{"formula": "amorphous SiO2 with 4.1 OH per nm²", "case": "band of the Si-N stretch of N bonded to two C and Si (mixed with the skeletal bend at Si bonded to two C, N and O; skeletal bend at N bonded to two C and Si; one mode per cell) at the reacting site after the step O-H* + SiMe3(NC4H8) → O-SiMe2(NC4H8)* + CH4, 1.5 nm² cell", "xc": "r2SCAN+rVV10", "remark": "such values missed their lab check in r2SCAN+rVV10; one small patch, and a learned potential made the glass; the product may have lower forms; less sure, as it couples to atoms that were held", "harmonic wavenumber [cm^-1]": 477, "harmonic wavenumber after deuteration (H → D) [cm^-1]": 426}